First-principles data

Compound, System, Functional, Remark, Result
(0001)-oriented α-Al2O3 with its surface hydroxylated to 15.3 bridging OH per nm², "C atom (bonded to H, O and 2 C; C-O 1.43 Å, C-C 1.52 Å; one of 3 alike) of intact adsorbed Ti(OiPr)4, adsorbed at an areal density of 0.73/nm²", HSE06 ΔSCF on r²SCAN+rVV10 geometries, "its lab check passed, but had no case like this", "core-level C 1s binding energy (from the vacuum level of the adsorbate-free surface, calibrated to one measured line) 290.95 eV"
bare Si(100) p(2×2) surface with tilted dimers, "C atom (in CH3; bonded to 3 H, and to Si of the surface) of reacted AlMe2Cl (split into CH3AlCl (on Si) and CH3 (on Si)), adsorbed at an areal density of 0.85/nm²", r²SCAN ΔSCF on r²SCAN+rVV10 geometries, "its lab check passed, but had no case like this; other products may be lower", "core-level C 1s binding energy (from the vacuum level of the adsorbate-free surface, calibrated to one measured line) 288.72 eV"
(101) face of alpha-cristobalite SiO2 carrying 4.9 hydroxyls per square nanometre as single silanols, "C atom (in C2H6AlO; bonded to 2 H, C and Al) of the adsorbed product of the step O-AlEt2* + H2O → O-AlEt(OH)* + C2H6 (earlier: AlEt3 monomer binds at O-H and loses Et as C2H6), adsorbed at an areal density of 0.61/nm²", PBEsol ΔSCF on r²SCAN+rVV10 geometries, "its lab check passed, but had no case like this; the product may have lower forms", "core-level C 1s binding energy (from the vacuum level of the adsorbate-free surface, calibrated to one measured line) 289.19 eV"
pristine am-InGaZnO4 surface, "C atom (in C4H10In; bonded to 3 H and C; one of 2 alike) of reacted InEt3 (split into C4H10In (on O) and C2H5 (on In)), adsorbed at an areal density of 0.86/nm²", HSE06 ΔSCF on r²SCAN+rVV10 geometries, "its lab check passed, but had no case like this; one small patch, and a learned potential made the glass; other products may be lower", "core-level C 1s binding energy (from the vacuum level of the adsorbate-free surface, calibrated to one measured line) 290.65 eV"
"Ru(0001), with a quarter layer of O in hcp hollows (2×2)", "C atom (in C9H9O3Ru; bonded to 2 H, C and Ru; C-C 1.43 Å, C-Ru 2.23 Å) of the adsorbed product of the step Ru(dmbd)(CO)3 → C9H9O3Ru* + H* (Ru(dmbd)(CO)3 dissociates at a C-H bond of one of the diene's methyls; dmbd = 2,3-dimethylbutadiene), coverage 0.99 per nm²", r²SCAN ΔSCF on r²SCAN+rVV10 geometries, "its lab check passed, but had no case like this; the product may have lower forms", "core-level C 1s binding energy (from the Fermi level, calibrated to one measured line) 283.35 eV"
adsorbate-free Mo(110), "C atom (bonded to 3 H and C; one of 2 alike) of intact adsorbed iPrOH, adsorbed at an areal density of 0.89/nm²", RPBE ΔSCF on r²SCAN+rVV10 geometries, the hole is probably overscreened in this small cell, "core-level C 1s binding energy (from the Fermi level, calibrated to one measured line) 285.57 eV"
"bare CoSi2(111), ending in a Si-Co-Si trilayer", "C atom (bonded to 3 H and C; one of 2 alike) of intact adsorbed iPrOH, coverage 0.91 per nm²", r²SCAN ΔSCF on r²SCAN+rVV10 geometries, "its lab check passed, but had no case like this; the hole is probably overscreened in this small cell", "core-level C 1s binding energy (from the Fermi level, calibrated to one measured line) 285.47 eV"
"hydroxylated monoclinic HfO2(-111), with 2.3 terminal OH and 2.3 bridging OH per nm²", "C atom (in C5MoO5; bonded to O and Mo; C-O 1.14 Å, C-Mo 2.08 Å; one of 4 alike) of the adsorbed product of the step Mo(CO)6 → Mo(CO)5* + CO, coverage 0.76 per nm²", PBEsol ΔSCF on r²SCAN+rVV10 geometries, "its lab check passed, but had no case like this; the product may have lower forms", "core-level C 1s binding energy (from the vacuum level of the adsorbate-free surface, calibrated to one measured line) 292.12 eV"